Simulation summary

formula & system & method & remark & harmonic wavenumber [cm-1] \\
\hline
α-cristobalite SiO2(101) with 4.9 single silanols per nm² & band of the O-H stretch of hydrogen-bonded OH bonded to Si (mixed with the O-H stretch of weakly hydrogen-bonded OH bonded to Hf and Si; the higher in wavenumber of 2 such; one mode per cell) at the reacting site after the step O-HfCl3* + glycol → O-HfCl2(OCH2CH2OH)* + HCl (earlier: HfCl4 binds at O-H and loses Cl as HCl), 1.6 nm² cell & rev-vdW-DF2 & such values missed their lab check in r2SCAN+rVV10; the product may have lower forms & 3511 \\